Calculated properties

r²SCAN run on monoclinic Y4Pt9Al24 [C2/m], (001) surface plane finished: specific surface energy = 1.4 J/m2
r2SCAN+rVV10 run on rhombohedral CsAgTe [R-3], (10-11) surface plane finished: IP = 3.7 eV
r²SCAN run on orthorhombic TiNi2Pt [Cmcm], (010) surface plane, without spin polarization finished: electron work function = 4.9 eV
r²SCAN run on tetragonal Hf2ZrC2N [P4/nmm] finished: magnetic moment = 0.0 μ_B/atom
r2SCAN+rVV10 run on hexagonal CsY3Zr5N9 [P63mc] finished: rigidity modulus = 107 GPa, Young's modulus = 267 GPa
r²SCAN run on triclinic CuZn7Ge8N16 [P1] finished: bulk modulus B = 185 GPa
r²SCAN run on rhombohedral Sn3Si2O(PO4)6 [R-3] finished: formation energy per atom = -2.4 eV/atom
r²SCAN run on monoclinic Sc5Se6S2 [P21] finished: magnetic moment = 0.0 μ_B/atom
r²SCAN run on cubic Sc6UN8 [Fm-3m] finished: theoretical density = 5.42 g cm⁻³, decomposition energy ΔEd (compound minus competing phases) = 179 meV atom⁻¹, cohesive energy per atom = 6.41 eV/atom
the study of a defect (r2SCAN, against HSE06's band edges, with one trapped carrier's self-interaction removed) run on TmCuO2 [P63/mmc], Ca on Tm's site finished: mid-gap defect formation energy in the most favourable chemical-potential limit = -0.74 eV
r2SCAN+rVV10 run on orthorhombic Na9Al3Sb2As4 [Ibam] finished: theoretical density = 3.06 g cm⁻³, decomposition energy ΔEd (compound minus competing phases) = 9 meV atom⁻¹, cohesive energy per atom = 2.77 eV/atom
r²SCAN run on Mg3Ga3N5 [R3m], (0001) surface (remark: may be polar) finished: specific surface energy = 1.7 J/m2
r²SCAN run on tetragonal NaSr4GeSe4 [P-4] finished: bulk modulus B = 36 GPa
HSE run on Ti3Si21N32 [P-6] finished: theoretical density = 3.26 g cm⁻³, decomposition energy ΔEd (compound minus competing phases) = 55 meV atom⁻¹
HSEsol run on cubic Cs16TlAg8Bi7Cl48 [Fm-3m] finished: theoretical density = 4.33 g cm⁻³, decomposition energy ΔEd (compound minus competing phases) = -1 meV atom⁻¹
G0W0 with spin-orbit coupling run on tetragonal Be2CdGe5As2Te2 [P-4m2] finished: computed bandgap energy = 0.7 eV